[r2SCAN+U] monoclinic Ca2CoZrO6 (space group P2_1/c, monoclinic): Co NQCC (absolute value) = 145 MHz, highest zero-field quadrupole resonance frequency of the Co nuclei = 31.0 MHz, Vzz(Zr) = -1.37 ×10²¹ V/m², quadrupole asymmetry parameter for zirconium = 0.50, Zr NQCC (absolute value) = 5.81 MHz, highest zero-field quadrupole resonance frequency of the Zr nuclei = 1.67 MHz